DFT results

Q: What does r²SCAN+D3(BJ) give for Ti2Cl3Br3 [Amm2]?
A: The longest distance from Br to its first shell of neighbours is 2.580 Å.

Task: estimate the HSE06+D3 result for Br3F [Cmc2_1] (under 4 GPa).
Answer: longest distance from Br to its first shell of neighbours 2.678 Å and change in volume -25.55 %

Q: What does r2SCAN give for BrCsO3U [P2_1/m] (+2% [010] uniaxial strain)?
A: The longest distance from Br to its first shell of neighbours is 3.151 Å and the mean transverse strain is -0.506 %.

Q: What does HSE06+D3 give for C16H4Br4N4 [P-1] (biaxially strained by +3.6% in the (100) plane)?
A: The longest distance from Br to its first shell of neighbours is 1.874 Å and the strain normal to the (100) plane is -3.447 %.

Q: What does r2SCAN give for BrI2PbTl [Pmmm] (under 2 GPa)?
A: The longest distance from Br to its first shell of neighbours is 2.809 Å and the change in volume is -9.049 %.

Q: What does HSE06 give for Na2ZnBr4 [Cmmm] (+2% biaxial strain in the (001) plane)?
A: The longest distance from Br to its first shell of neighbours is 3.014 Å and the strain normal to the (001) plane is -1.004 %.

Q: What does r²SCAN+D3(BJ) give for AuBr6Se2 [P-1] (under 1 GPa) (remark: doubtful)?
A: The longest distance from Br to its first shell of neighbours is 2.553 Å.

Task: estimate the r²SCAN+D3(BJ) result for C26H12Br4GaS14 [P21/m] (-1.6% biaxial strain in the (001) plane).
Answer: longest distance from Br to its first shell of neighbours 2.343 Å

Q: What does HSE06 give for Br5Ca4Sb [C2/m] (+1.5% [010] uniaxial strain)?
A: The longest distance from Br to its first shell of neighbours is 3.129 Å and the mean transverse strain is -0.394 %.

Task: estimate the PBEsol result for InBr [Cmcm] (-1.5% biaxial strain in the (010) plane).
Answer: longest distance from Br to its first shell of neighbours 3.173 Å and strain normal to the (010) plane 1.312 %

Task: estimate the r²SCAN+rVV10 result for Br4NbOTl [C2] (biaxially strained by +0.8% in the (010) plane).
Answer: longest distance from Br to its first shell of neighbours 2.566 Å and strain normal to the (010) plane -0.289 %